Mn3Ga [P6_3/mmc], (0001)-oriented surface, 8.1 Å film by LDA -> surface energy 2.06 J/m2
Ti3NbCN3 [R3m], (11-20)-oriented surface, 4.5 Å film by r2SCAN (remark: doubtful: it includes the strain energy of another functional's geometry) -> surface energy 3.14 J/m2
hcp Ag, (10-10)-oriented surface, 4.9 Å film by WC (remark: doubtful: it includes the strain energy of another functional's geometry) -> surface energy 1.00 J/m2; vs measured: Ag (Fm-3m): mean surface energy 1.14 J/m² (crystal-vapor)
bcc Ra, (110)-oriented surface, 7.2 Å film by PBEsol -> surface energy 0.31 J/m2
Y2Sc3N5 [C2/m], (100)-oriented surface, 14.3 Å film by PBE -> surface energy 2.85 J/m2
Ni3Ga [Pm-3m], (111)-oriented surface, 4.1 Å film by PBE -> surface energy 1.62 J/m2
Co2AgCu [P4mm], (110)-oriented surface, 7.6 Å film by EAM (force field) -> surface energy 1.47 J/m2
CuAl [R-3m], (11-20)-oriented surface, 5.5 Å film by WC (remark: doubtful: it includes the strain energy of another functional's geometry) -> surface energy 1.53 J/m2
PtNiCuAl3 [P4mm], (110)-oriented surface, 4.2 Å film by PBEsol -> surface energy 1.39 J/m2
L12 Fe3Pt [Pm-3m], (111)-oriented surface, 8.5 Å film by PW91 (remark: doubtful: it includes the strain energy of another functional's geometry) -> surface energy 2.06 J/m2
Hf4CN [Cmmm], (100) surface, 15.2 Å film by SevenNet-0 (machine-learned potential) -> surface energy 1.90 J/m2
CoNiSi2 [Pmn2_1], (010)-oriented surface, 5.1 Å film by PBEsol (remark: doubtful: it includes the strain energy of another functional's geometry) -> surface energy 2.84 J/m2
B2NP [P3m1], (11-20)-oriented surface, 5.8 Å film by optB88-vdW (remark: doubtful: it includes the strain energy of another functional's geometry) -> surface energy -0.24 J/m2
SrSO3 [P2_1/m], (010)-oriented surface, 7.9 Å film by r2SCAN -> surface energy 0.67 J/m2
NiCu2 [I4/mmm], (001) surface, 21.1 Å film by MEAM (force field) -> surface energy 1.39 J/m2
ScCuTe2 [P3m1], (11-20)-oriented surface, 6.3 Å film by MACE-MPA-0 (machine-learned potential) -> surface energy 0.42 J/m2
AgCu2Sn [Pmn21], (100) surface, 8.9 Å film by PBEsol -> surface energy 0.93 J/m2
Ge4Si3C [Cm], (010) surface, 5.6 Å film by SCAN (remark: doubtful: it includes the strain energy of another functional's geometry) -> surface energy 0.96 J/m2
ordered CoSi0.25Ge0.75 [Cm], (010)-oriented surface, 7.3 Å film by PBEsol -> surface energy 1.91 J/m2
Ti2ZrCN2 [I4mm], (110)-oriented surface, 4.4 Å film by LDA (remark: doubtful: it includes the strain energy of another functional's geometry) -> surface energy 1.97 J/m2
LiBeAs [P4/nmm], (100)-oriented surface, 9.4 Å film by PBE -> surface energy 0.59 J/m2
wurtzite GaAs [P63mc], (10-10) surface, 13.9 Å film by PET-OMAD-S+D3(BJ) (machine-learned potential) -> surface energy 0.86 J/m2; vs measured: GaAs (zinc-blende, F-43m): surface energy 0.86 J/m² ((110) face)
ordered Ge0.25Si0.75O2 [Immm], (010)-oriented surface, 9.0 Å film by PBEsol -> surface energy 1.36 J/m2
L10 PtFe, (110)-oriented surface, 9.5 Å film by PBE (remark: doubtful: it includes the strain energy of another functional's geometry) -> surface energy 2.14 J/m2
Fe4Co [C2/m], (001)-oriented surface, 10.3 Å film by PET-OMat-S (machine-learned potential) -> surface energy 2.62 J/m2
MnFeCo2 [Imm2], (010) surface, 6.0 Å film by PBEsol -> surface energy 2.68 J/m2
MnBi [P6_3/mmc], (10-10)-oriented surface, 7.5 Å film by SevenNet-0 (machine-learned potential) -> surface energy 0.61 J/m2
ordered CdS0.5Se0.5 [R3m], (11-20)-oriented surface, 6.3 Å film by PBE (remark: doubtful: it includes the strain energy of another functional's geometry) -> surface energy 0.40 J/m2
hcp Pb [P63/mmc], (10-10) surface, 17.9 Å film by rev-vdW-DF2 -> surface energy 0.47 J/m2; vs measured: Pb (fcc, Fm-3m): mean surface energy 0.56 J/m²
In [I-43d], (001) surface, 5.6 Å film by LDA (remark: doubtful: it includes the strain energy of another functional's geometry) -> surface energy 0.58 J/m2; vs measured: In (phase not stated): mean surface energy 0.674 J/m² (high temperature, printed temperature unit doubtful)
BaSrGa3Al [P3m1], (11-20)-oriented surface, 8.8 Å film by PBEsol -> surface energy 0.91 J/m2
In2GaAl2As5 [R3m], (11-20)-oriented surface, 4.1 Å film by r2SCAN+rVV10 (remark: doubtful: it includes the strain energy of another functional's geometry) -> surface energy 0.64 J/m2